Computed values

| crystal | symmetry | case | method | remark | result |
|---|---|---|---|---|---|
| C-type scandium sesquioxide | - | hydrogen at an interstitial site neighboring a scandium vacancy (H_i–V_Sc), charge 0, C1 symmetry, local vibrational mode: the 3rd highest of 4, mainly a stretch of O-O | RPBE at r2SCAN's lattice | its lab check passed, but had no case like this | harm. freq. 796 1/cm |
| Mn diffusion along the (11-21)[1-100] symmetric tilt grain boundary in hcp Ru | - | - | RPBE | the same calculation in r2SCAN missed its lab check | E_seg relative to the most stable bulk Ru site (negative = bound) -0.28 eV |
| clean silver (111) surface | - | ordered monolayer of the alkyne C12H5F17 (R-C≡CH → RCC* + ½ H2, R = 1H,1H,2H,2H-perfluorodecyl), 2.78 molecules/nm², 1 per cell | optB88-vdW on rev-vdW-DF2 geometries | not checked against measurements; noisy by about 0.05 eV | work function of the bare surface 4.79 eV |
| InGaZnO4 | P2/m | N on O's site next to Zn on Ga's site, with its cations ordered, on the O site with 1 Ga + 3 In neighbours at a mean 2.15 Å, net spin 1 μB at charge +3 and 2 μB at charge +2, in a metastable form at charge +2 | DD-r2SCAN | it has rearranged away from the named sites; an unsure charge correction | configuration-coordinate difference ΔQ between the q = +3 and q = +2 equilibrium geometries 4.14 amu^½ Å; peak atomic displacement for the +3/+2 charge-state pair 0.22 angstrom |
| wurtzite zinc monoxide | - | tellurium on the oxygen site (Te_O), net magnetization 1 μB (q = +1), 0 μB (q = 0) | HISS | - | configuration-coordinate difference ΔQ between the q = +1 and q = 0 equilibrium geometries 2.69 amu^½ Å; peak atomic displacement for the +1/0 charge-state pair 0.23 angstrom |
| Al on Ge's site in free-standing monolayer GeSe (puckered) | - | - | rev-vdW-DF2 | not checked against measurements | formation energy when neutral (from fcc Al and diamond-structure Ge) -0.27 eV |
| pristine CaO(100) surface | - | reaction CaCl2* + TMEDA(g) → CaCl2(TMEDA)* (TMEDA = tetramethylethylenediamine) at a top Ca atom (originally bonded to 5 O), periodic surface cell, 1.37 nm² in area | r2SCAN+rVV10 | not checked against measurements; a state may be metastable | reaction energy of the ligand's uptake -0.77 eV |
| luzonite-type Ga0.75Al0.25As | - | tantalum on the gallium site (Ta_Ga), ordered alloy | DFT-HSE06 | spin-orbit coupling matters here, and is left out; less sure for a partly filled d or f shell; a charge may not be stable | transition level ε(+2/+1) measured from the VBM 0.19 eV; transition level ε(+2/+1) measured down from the CBM 1.48 eV |
| a single Pd adatom on bare β-Mo2N(001) | - | - | rev-vdW-DF2 | - | nearest-neighbor Mo distance at the lowest-energy site 2.72 angstrom; vertical distance above the outermost atom of the clean surface, at the minimum-energy site 1.50 angstrom; Bader charge q in the most favorable site -0.51 e; adatom spin moment magnitude (Hirshfeld) at the preferred adsorption site 0.00 μ_B |
| amorphous indium gallium oxide with an atomic In:Ga ratio of 2:1 | - | In atom (with a share of the trapped electrons; neighbours O at 2.14, 2.19, 2.23, 2.27 and 2.44 Å; nearest metal Ga at 3.14 Å; 2.06 Å from the defect) at an O vacancy (charge 0; the missing O was bonded to 2 In and 2 Ga; nearest metals Ga at 1.6 Å, In at 2.1 Å, Ga at 2.2 Å, In at 2.4 Å and Ga at 3.4 Å) | r2SCAN ΔSCF | not checked against measurements; a learned potential made the glass; the structure isn't a minimum in HSE06 | XPS chemical shift ΔEb of the In 3d level relative to its mean in the defect-free film -0.05 eV |
| 2H-aluminium nitride | - | interstitial nitrogen neighboring germanium on the aluminum site (N_i–Ge_Al), q = +1, point group Cs | RPBE at r2SCAN's lattice | - | nitrogen–nitrogen bond distance in the defect centre 1.361 angstrom |
| inward diffusion of Cl at the Al-terminated Al3Ta(110) surface | - | 1.4 Cl atoms/nm², from its most stable site on the surface to that 2.15 to 5 Å deep | RPBE on rescaled rev-vdW-DF2 geometries | not checked against measurements; the saddle leads to a state with a displaced host atom | overall energy barrier without zero-point correction 7.16 eV |